DFT results

According to GW (G₀W₀@PBE), AsGaInP in Pmm2, #25 (-1.2% strain applied along the [010] axis) has a calculated lowest direct band-gap energy E_dir of 0.701 eV.